Computed values

(100) tetragonal Fe3Al surface (#139), 10.0 Å film
functional: GAM
work function: 4.58 eV